First-principles data

GGA-PBEsol predicts that Y3ScIr4 intermetallic (space group P4/mmm) has an incompressibility of 153 GPa.

GGA-PBEsol gives Zn5STe4 (space group I-4m2) an incompressibility of 54 GPa.

GGA-PBEsol gives CoIr7 (space group Fm-3m) an incompressibility of 319 GPa.

GGA-PBEsol predicts that the magnesium yttrium gallium germanide MgYGaGe2 (space group P3m1) has an incompressibility of 68 GPa.

PET-OMAD-S (machine-learned potential) predicts that Li2BaMg2Ga2 (space group R-3m) has an incompressibility of 29 GPa.

GGA-PBEsol gives the gallium aluminum antimonide GaAl2Sb3 (space group C222) an incompressibility of 53 GPa.

PET-OMAD-S (machine-learned potential) gives SnGe3Si (space group Imm2) an incompressibility of 61 GPa.

MACE-MPA-0 (machine-learned potential) predicts that SrW2Si2C (space group P4/mmm) has an incompressibility of 148 GPa.

PET-OMAD-S (machine-learned potential) predicts that the copper zirconium telluride Cu4ZrTe4 (space group I-42m) has an incompressibility of 58 GPa.

vdW-DF2 predicts that the yttrium platinum arsenide YPtAs (space group P-6m2) has an incompressibility of 90 GPa.

PET-MAD-S 1.6 (machine-learned potential) gives Na3BiSb2Te6 (space group C2/m) an incompressibility of 29 GPa.

GGA-PBEsol gives Ta3PdZn2 (space group P4/mmm) an incompressibility of 190 GPa.

BEEF-vdW predicts that the zirconium germanide Zr2Ge (space group I4/mcm) has an incompressibility of 121 GPa.

GGA-PBEsol gives the scandium zirconium nitride ScZr2N (space group Cmmm) an incompressibility of 110 GPa.

r2SCAN+D3(BJ) gives CuSiS3 (space group Pmma) an incompressibility of 34 GPa.

PET-MAD-S 1.6 (machine-learned potential) gives the aluminum indium arsenide Al3In2As5 (space group Imm2) an incompressibility of 63 GPa.